## SnTa2O6 (C2/m, monoclinic)
DFT-PBEsol results
formation energy: -2.50 eV atom⁻¹